Crystal & Space group & Method & Mean interband ε2 from 800 to 2500 nm \\
\hline
TaFe₂Ni & P4/mmm & r2SCAN meta-GGA & 27 \\